DFT results

compound; symmetry; system; functional; remark; result; experimental value
stannite Cu2CdSiTe4; I-42m; (001) surface; RPBE; relaxed again to a volume 8% larger than its try's; ΔE_C (RPBE) 4.42 eV; -
anatase-type ZrO2; I41/amd; -; hybrid DFT (HSE06); -; theoretical band gap E_g 5.5 eV; ZrO2 (phase not stated): band gap 5.8 eV (gate oxide)
β-MgMoO4; C2/m; -; DFT (r2SCAN); -; "single-particle level of the hole polaron measured from the VBM 2.33 eV; energy gain upon hole self-trapping 0.752 eV"; -
USnTe4; Imm2, #44; -; r²SCAN+rVV10; -; "exfoliation energy per unit area 24.7 meV/Å^2; exfoliation energy excluding the vdW contribution 7.8 meV/Å^2"; -